Calculated properties

4H-SiC (space group P6₃mc, no. 186), iron on the silicon site, Wyckoff 2b site, 4-fold coordinated by C, mean neighbour distance 1.89 Å by DD-RSH-CAM => minimum Fe–C interatomic distance in charge state +1 1.95 angstrom, off-center displacement of Fe (charge state +1) 0.03 angstrom, minimum Fe–C interatomic distance in charge state 0 1.99 angstrom, off-center displacement of Fe (charge state 0) 0.01 angstrom, minimum Fe–C interatomic distance in charge state -1 2.01 angstrom, off-center displacement of Fe (charge state -1) 0.00 angstrom